Calculated properties

[DFT-r2SCAN] monoclinic Ba₂ZnSn₂ [C2/m, monoclinic]: interband ε2 (0.5 eV) = 10, interband ε2 (0.75 eV) = 11, interband ε2 (1 eV) = 12, interband ε2 (1.25 eV) = 19, interband ε2 (1.5 eV) = 19, interband ε2 (2 eV) = 25
[DFT-r2SCAN] tetragonal Ca₂Pd₃AuAs₄ [P-4m2, tetragonal]: interband ε2 (3 eV) = 8.1, interband ε2 (5 eV) = 6.7
[DFT-r2SCAN] tetragonal Na₂Sc₂Sb₂O [I4/mmm, tetragonal]: interband ε2 (3 eV) = 10, interband ε2 (5 eV) = 6.1
[DFT-r2SCAN] monoclinic Ti₄PSe₅ [C2/m, monoclinic]: interband ε2 (0.5 eV) = 12, interband ε2 (0.75 eV) = 17, interband ε2 (1 eV) = 30, interband ε2 (1.25 eV) = 27, interband ε2 (1.5 eV) = 18, interband ε2 (2 eV) = 12
[DFT-r2SCAN] orthorhombic Mn₂CoB₂ [Cmmm, orthorhombic]: interband ε2 (3 eV) = 15, interband ε2 (5 eV) = 8.4
[DFT-r2SCAN] ZnAl8 [I4/mmm]: interband ε2 (0.5 eV) = 83, interband ε2 (0.75 eV) = 60, interband ε2 (1 eV) = 54, interband ε2 (1.25 eV) = 22, interband ε2 (1.5 eV) = 17, interband ε2 (2 eV) = 43
[DFT-r2SCAN] Dy2Ni2Sn [P4/mbm]: interband ε2 (3 eV) = 12, interband ε2 (5 eV) = 6.9
[DFT-r2SCAN] orthorhombic Y₂RuPtAl₄ [Amm2, orthorhombic]: interband ε2 (3 eV) = 13, interband ε2 (5 eV) = 7.7
[DFT-r2SCAN] cubic Ni₆Ga₂H [Fm-3m, cubic]: interband ε2 (3 eV) = 7.6, interband ε2 (5 eV) = 6.3
[DFT-r2SCAN] cubic Ir₂ZnSi [Fm-3m, cubic]: interband ε2 (0.5 eV) = 12, interband ε2 (0.75 eV) = 23, interband ε2 (1 eV) = 26, interband ε2 (1.25 eV) = 23, interband ε2 (1.5 eV) = 20, interband ε2 (2 eV) = 16
[r2SCAN+rVV10] PtBi3Te [P21/m]: interband ε2 (3 eV) = 18, interband ε2 (5 eV) = 6.3
[DFT-r2SCAN] orthorhombic CuPtAsS₂ [Cmc2₁, orthorhombic]: interband ε2 (3 eV) = 10, interband ε2 (5 eV) = 7.5